DFT results

Si, B_Si–Fe_i pair, charge +1, spin 2, about Cs symmetry, nucleus: Si with 4 Si at 2.37 to 2.45 Å and 1 Fe at 2.49 Å, 2.49 Å from the atom with the most spin | r2SCAN on HSE06 geometries | net unpaired spin inside the atomic Voronoi polyhedron: 0.074 electrons
4H-SiC [P63mc], Si on C's site next to a vacancy of C, 4H polytype, charge +1, spin 1/2, on the quasi-cubic site of C and the quasi-cubic site of C, about C1 symmetry, nucleus: Si with 3 C at 1.85 to 1.89 Å, 3.2 Å from the atom with the most spin | hybrid DFT (HSE06) | net unpaired spin inside the atomic Voronoi polyhedron: 0.171 electrons | N_s↑ − N_s↓ in the atom's PAW sphere: 0.010 electrons | p-orbital spin population in the atom's PAW sphere: 0.053 electrons | d contribution to the site's PAW-sphere spin magnetisation: 0.006 electrons
ferroelectric orthorhombic HfO2, V_O defect, charge +1, spin 1/2, on the O site with 3 Hf at a mean 2.10 Å, about C1 symmetry, nucleus: Hf with 6 O at 2.03 to 2.18 Å, 3.9 Å from the atom with the most spin | r2SCAN on HSE06 geometries (remark: the electron may be partly the host's own) | net unpaired spin inside the atomic Voronoi polyhedron: 0.183 electrons